DFT results

Within HSE06 on r²SCAN geometries, an O atom (neighbours Ga at 1.87 Å (which has 4 O), Ga at 1.90 Å (4 O), Ga at 1.91 Å (4 O); 2.51 Å from the defect) at an O vacancy (charge 0; the missing O was bonded to 2 Ga and 1 Zn; nearest metals Ga at 1.6 Å, Zn at 1.8 Å, Ga at 2.3 Å, Ga at 2.5 Å and Zn at 3.4 Å) in amorphous Ga-Zn mixed oxide with a molar Ga-to-Zn ratio of 2:1 (remark: such values missed their lab check; a learned potential made the glass) is found to have a ¹⁷O quadrupolar coupling constant C_Q of 5.60 MHz and an asymmetry ηQ of the quadrupole coupling tensor of 0.21. Within PBEsol on HSE06 geometries, a complex of nitrogen incorporated on the oxygen sublattice and an aluminum vacancy in θ-Al2O3 (#12) (charge -2, spin 1, on the Al site with 4 O at a mean 1.77 Å and the O site with 3 Al at a mean 1.83 Å, about Cs symmetry, nucleus: Al with 5 O at 1.84 to 2.09 Å and 1 N at 1.93 Å, 1.93 Å from the atom with the most spin, mean of 2 alike) (remark: the isotropic part lacks core polarization) is found to have a ²⁷Al isotropic hyperfine coupling constant of -11.3 MHz and an axial part b of the aluminum-27 hyperfine interaction (A∥ = A_iso + 2b) of 2.49 MHz. Within rev-vdW-DF2//r²SCAN+rVV10, the reaction Ga(C2H5)3(g) → Ga(C2H5)2* + C2H5* (dissociative adsorption; Ga(C2H5)2 goes to the P atom and C2H5 to the In atom) at two bonded surface atoms (bare In and bare P) on clean (2×2)-reconstructed InP(111)A surface (1.80 nm² cell) (remark: not checked against measurements) is found to have an adsorption energy before reaction, E(adsorbed) − E(separated) of -0.80 eV and an energy change on going from the separated reactants to the product of -1.31 eV. Within harmonic transition-state theory on rev-vdW-DF2, the reaction SiHCl3* → SiHCl2* + Cl* on Si-terminated MnP-type RhSi(011) (axes b < a < c) precovered with 3.8 CH2CHCH2 per nm² (1.58 nm² cell) (remark: this method missed its lab check on clean surfaces' barriers; the layer has a lower arrangement that the search missed; the layer rearranges into a higher form than its reference, and a lower one may exist; any barrier to entering the layer is left out; the saddle is mainly another motion than the bond's breaking; may be too fast, as any rise to the separated fragments isn't counted; further bonds break past the saddle) is found to have a common logarithm of the reaction probability per surface collision from the gas phase at 300 °C, layer blocking not included of -5.1. the aqueous cleavage of the Si-Br bond of Si(SiH3)3-Br (a cluster model of silicon after a halogen's etch) by water (helped by F⁻) (3 further explicit waters, etchant at 1 mol/L, associative path) was studied in ωB97M-V/SMD//B3LYP-D4 (remark: this method missed its lab check; the change with temperature is unreliable; rough, as its top isn't a saddle), where its overall free-energy barrier ΔG‡ (80 °C, largest climb from the reactants or any earlier minimum) equals 32.1 kJ/mol and its decadic logarithm of the Eyring–Polanyi rate per bond in s⁻¹ at 80 °C with etchant at 1 mol dm⁻³ equals 8.1. Within r²SCAN+rVV10//rev-vdW-DF2, the dissociation of adsorbed SiClF3 into adsorbed SiF3 and Cl on Ni/Si-terminated NiSi(010) (b < a < c setting) (remark: the same calculation in rev-vdW-DF2 missed its lab check) is found to have a barrier height from the adsorbed reactant to the transition state of 0.42 eV and an apparent activation energy relative to the gas-phase reactant of 0.10 eV. subsurface interstitial N under the Si-terminated PtSi(011) surface (axes b < a < c, 1.3 N atoms/nm², most stable site up to 2.37 Å deep) was studied in rev-vdW-DF2 (remark: a whole plane shifted sideways, so it may depend on the slab's size), where its largest atomic displacement in the host lattice equals 0.53 Å and its energy penalty for host lattice deformation equals 1.82 eV. the reaction Ru(dmbd)(CO)3* + O* → Ru(dmbd)(CO)2* + CO2* on Ru(10-15) (dmbd: 2,3-dimethylbutadiene) was studied in harmonic transition-state theory on rev-vdW-DF2 (remark: this method missed its lab check on barriers; a bond is so stretched that an adsorbate may be little more than its pieces; the barrier may be far too high, as the path may not begin at the reactant's lowest pose; only an estimate, as no saddle converged), where its log10 of the site-normalized backward rate constant in s⁻¹ at unit coverages, 300 °C equals 0.1. The band of the O-H stretch of weakly hydrogen-bonded OH bonded to Si (one mode per cell) at the reacting site after the step O-H* + (O)2Hf(C5H5)(NMe2)* → (O)3Hf(C5H5)* + HNMe2 (earlier: HfCp(NMe2)3 binds at O-H and loses NMe2 as HNMe2, then the grafted group loses NMe2 as HNMe2 to another O-H) on amorphous SiO2 with a surface OH density of 4.1 nm⁻² (1.5 nm² cell) was studied in DFT-PBEsol (remark: such values missed their lab check in r2SCAN+rVV10; one small patch, and a learned potential made the glass; the product may have lower forms), where its ω_harm equals 3676 cm-1. A Zn atom (bonded to 4 O; 2.93 Å from the defect) at an O vacancy holding one H (charge -1; as H on metal; the missing O was bonded to 2 Ga and 1 Zn; nearest metals Ga at 1.2 Å, Ga at 1.7 Å, Zn at 2.7 Å, Ga at 3.5 Å and Zn at 3.6 Å) in amorphous Ga-Zn mixed oxide with a molar Ga-to-Zn ratio of 1:1 was studied in HSE06 on r²SCAN geometries (remark: such values missed their lab check; a learned potential made the glass; metals trap two of the electrons), where its zinc-67 quadrupolar coupling C_Q equals 18.6 MHz. The removal of one surface atom as AuF(g) on clean Au(111) surface after uptake of 10.3 F atoms/nm² (0.87 nm² cell) was studied in rev-vdW-DF2//r²SCAN+rVV10 (remark: not checked against measurements; a rebuilt layer, which a real surface needn't reach; an upper bound), where its minimum removal energy over the sites sampled, any ligands coming from the surface equals 2.71 eV. A complex of phosphorus incorporated on the nitrogen sublattice and phosphorus incorporated on the nitrogen sublattice in alpha-GaN (charge +2, Cs symmetry, local vibrational mode: the 2nd highest of 4, in a phonon gap) was studied in DFT-r2SCAN (remark: its lab check passed, but had no case like this), where its harmonic vibrational wavenumber equals 448 cm-1. Within DFT-PBEsol, the band of the Hf-O stretch of OH bonded to two Hf (one mode per cell) at the reacting site before the step O-H* + O-MoO2Cl* → (O)2MoO2* + HCl (earlier: MoO2Cl2 binds at O-H and loses Cl as HCl) on hydroxylated m-HfO2(-111) with 2.3 terminal and 2.3 bridging OH groups per nm² (1.3 nm² cell) (remark: not checked against measurements; other bonds also changed, which the equation doesn't show; less sure, as it couples to atoms that were held) is found to have an IR intensity per cell with the field normal to the surface of 22 km/mol. Within PBEsol on HSE06 geometries, a complex of beryllium incorporated on the silicon sublattice and titanium incorporated on the silicon sublattice in 4H-SiC (4H polytype, charge -1, spin 1/2, on the hexagonal site of Si and the quasi-cubic site of Si, about C1 symmetry, nucleus: Si with 4 C at 1.86 to 1.90 Å, 1.86 Å from the atom with the most spin, the 2nd highest in isotropic coupling's size of 3 such) (remark: the isotropic part lacks core polarization) is found to have an isotropic HFCC of ²⁹Si of 17.1 MHz and an axial spin-dipolar term b of the ²⁹Si A-tensor (A∥ = a_iso + 2b) of 0.21 MHz. gaseous CoCp(C4H6) (name: (butadiene)(cyclopentadienyl)cobalt) was studied in ωB97M-V without VV10//ωB97X-D3(BJ) (remark: not checked against measurements), where its average static electronic dipole polarizability equals 18.3 Å^3. the Langmuir–Hinshelwood step SiH4* + F* → SiH3* + HF* on F-precovered (15.7 F per nm²), Si-terminated TaSi2(10-12) (1.53 nm² cell) was studied in RPBE//rev-vdW-DF2 (remark: the surface itself rearranges; the layer rearranges into a lower form than its reference; an adsorbed state may be short-lived; it may split as it lands; the layer rearranges into a higher form than its reference, and a lower one may exist; the layer has a lower arrangement that the search missed; the search may have missed a lower arrangement of the layer; may include a further rebuilding of the surface; a lower path, on which other bonds change too, may exist), where its activation energy relative to the separately adsorbed reactants equals 3.22 eV.